First-principles data

Within DFT (r2SCAN), Ru located at the Σ5 (001) twist grain boundary of fcc Rh (solute concentration at the boundary of 1 atom/0.72 nm²) (remark: this method missed its lab check) is found to have a minimum segregation energy over all sites, relative to a substitutional site in bulk Rh (negative if bound) of -0.07 eV.